Compound, Space group, Functional, Result
Ba2AlGe2, Ibam, r²SCAN, C_abs/V of a small sphere in water (400–700 nm) 14 μm²/μm³; C_abs/V of a small sphere in water (700–1350 nm) 7.4 μm²/μm³
PuLi₃S₃, No. 148, r²SCAN, 300 K effective density of valence-band states NV 9.2e+20 cm⁻³; energy offset ΔE to the next same-spin valence band 0.00 eV; magnitude of the VBM offset between spin channels 1.66 eV